First-principles data

rev-vdW-DF2 predicts that the reaction RuO(PhEt)* → RuO* + PhEt* on Ru(0001) (PhEt: ethylbenzene) (remark: this method puts whole depositions too far uphill) has a ΔE_rxn (species adsorbed separately) of -0.44 eV.